formula	symmetry	case	theory	electron affinity [eV]
Pb$_4$SnSSe$_4$(010) surface	C2/m, No. 12	8.5 Å thick film	optB88-vdW	3.59